First-principles data

Hf2N2S [P-3m1], interstitial Hf
functional: r2SCAN with HSE06 band edges
remark: further charges may be stable
emission width at 300 K (electron capture at charge +3): 0.36 eV